Computed values

Task: estimate the DFT-PBEsol result for pseudomorphic Pt on Ta(100) (remark: the same calculation in r2SCAN+rVV10 missed its lab check on wetting).
Answer: per-atom energy of deposited monolayer 1 relative to the unstrained bulk metal (negative if the film wets the substrate) -1.69 eV, layer 2 addition energy per atom, relative to the equilibrium bulk metal -0.06 eV, layer 3 addition energy per atom, relative to the equilibrium bulk metal 0.34 eV, γ(1 ML/substrate) − γ(bare substrate), with μ_metal = E_bulk -2.52 J/m2 and energy change per atom on swapping the first monolayer with the substrate's outermost layer 1.10 eV

Q: What does optB88-vdW//r²SCAN+rVV10 give for the reaction O-H* + Ru(EtCp)2 → O-Ru(EtCp)* + EtCpH (Ru(EtCp)2 = bis(ethylcyclopentadienyl)ruthenium) at a full inhibitor layer of butanal (bound by butanal + H* → C4H9O*; 3.0 per nm²), less one molecule per cell, on hydroxylated monoclinic ZrO2(-111), with 4.5 bridging OH per nm² (1.33 nm² cell) (remark: not checked against measurements; an unconfirmed saddle)?
A: The E_TS relative to the separated reactants is 0.93 eV, the barrier height measured from the adsorbed state is 2.28 eV and the ΔE_TS = E_TS(with inhibitor) − E_TS(without inhibitor), best site on each surface is 0.40 eV.

Q: What does transition-state theory on HSE06-D3(BJ)//r²SCAN+rVV10 give for the reaction O-H* + Hf(OtBu)4 → O-Hf(OtBu)3* + tBuOH (Hf(OtBu)4 = tetrakis(tert-butoxo)hafnium) at a full inhibitor layer of trimethoxy(propyl)silane (bound by Si(nPr)(OMe)3 + H* → SiC5H13O2* + CH4O; 2.8 per nm²), less one molecule per cell, on amorphous SiO₂ with 4.1×10¹⁴ OH/cm² (1.45 nm² supercell, gas pressure 10 Pa) (remark: not checked against measurements; crowded by its periodic images; one patch of a glass that a learned potential made; the slab has a lower form; with estimated vibrations)?
A: The Arrhenius activation energy E_a with the adsorbed state as initial state, T = 250 °C is 1.81 eV and the log10 of the rate constant from the adsorbed state in s⁻¹ at 250 °C is -9.3.

Task: estimate the DD-r²SCAN result for the Ti interstitial (Tiᵢ) in 4H-SiC (most stable geometry for each charge state) (remark: not checked against measurements).
Answer: (2+/+) double donor level above the valence band 1.99 eV, pressure derivative of the (+2/+1) level position above the valence-band maximum 0 meV/GPa and linear pressure coefficient of E_CBM − ε(+2/+1) 3 meV/GPa

Task: estimate the ωB97M-V//PBE0-D3(BJ) result for the gas-phase reaction C2H2 → CHC + H.
Answer: 298 K enthalpy of reaction 570.3 kJ/mol

Task: estimate the HSE06 (relaxed in HSE06) result for a substitutional fluorine impurity (F_O) in an amorphous oxide of In and Ga in the atomic ratio 1:2 (O site, host d(O–Ga) = 1.90, 1.90, 1.97 Å and d(O–In) = 2.54 Å, E_F = E_CBM, μ = ½E(F₂) and ½E(O₂)) (remark: a learned potential made the glass; not checked against measurements; one site in one model; includes a lasting rearrangement of the glass).
Answer: E_f (q = -1) 1.94 eV

Q: What does DFT (r2SCAN) give for 12.5 cat.% Mo-doped tetragonal ZrO₂ (P42/nmc) with compensating vacancies on 6.25% of cation sites (zero external stress, random alloy modelled by one Zr₂₆Mo₄O₆₄ SQS) (remark: the same calculation in r2SCAN+rVV10 missed its lab check; the tetragonal cell is distorted, and is tetragonal only on average)?
A: The energy referenced to the polar Pca21 structure is -3.1 meV per formula unit.

Task: estimate the r²SCAN-D4/SMD//B3LYP-D4 with no outer waters result for the aqueous conversion of [Ta(SO4)2(OH)(H2O)3] (dodecahedral, singlet, ligand bound by 4 sulfuryl O) to [Ta(HSO4)(SO4)(OH)2(H2O)2] (pentagonal bipyramidal, singlet, ligand bound by 3 sulfuryl O, protonated at sulfuryl O) (balanced by liquid water; ligand, in any protonation state: sulfate) (remark: not checked against measurements).
Answer: Gibbs energy change under standard-state conditions at 25 °C 5.7 kJ/mol